formula & space group & system & functional & remark & result \\
\hline
crystalline InGaZnO$_{4}$ (R3m) at a substitutional Ti doping level of 3.1×10²¹/cm³ (Zn-site fraction 25%) & - & host crystal with unmixed Ga and Zn layers at its undoped r2SCAN lattice constants, regularly spaced neutral dopants on sites with mirror symmetry only, without spin-orbit effects & HSE06 on r²SCAN geometries & not checked against measurements; another form is close in energy, and other methods may prefer it; unreliable, as the coarse k-mesh may polarize the carriers falsely & spin splitting of the conduction band edge (minority minus majority) 0.033 eV \\
the gas-phase dissociative electron attachment e⁻ + La(NH2)(NMe2)2 → La(NMe2)2⁻ + NH2 & - & - & CCSD(T)//ωB97X-D3(BJ) & not checked against measurements & thermochemical threshold energy at 0 K 3.17 eV \\
HfZrO4 & Pc & Ta on Hf's site next to a vacancy of O, polar orthorhombic phase, Hf and Zr in alternate (001) planes, charge 0, spin 1/2, on the O site with 2 Hf and 2 Zr at a mean 2.19 Å, about C1 symmetry & hybrid DFT (HSE06) & - & net spin on all the Hf atoms 0.03 electrons; net spin on all the O atoms 0.24 electrons; net spin on all the Ta atoms 0.61 electrons; net spin on all the Zr atoms 0.12 electrons \\
O_i in a-In-Zn-O (In:Zn = 2:1) & - & at a site where it rests at charge 0 as a peroxide ion, with O bonded to In at 2.26 Å, In at 2.31 Å, In at 2.34 Å, and O bonded to In at 2.22 Å, In at 2.33 Å, Zn at 2.47 Å & DFT (r2SCAN) & a learned potential made the glass; not checked against measurements, and a related check on crystals missed; one site in one model; includes a lasting rearrangement of the glass & transition level above valence band (0/-2) 0.41 eV \\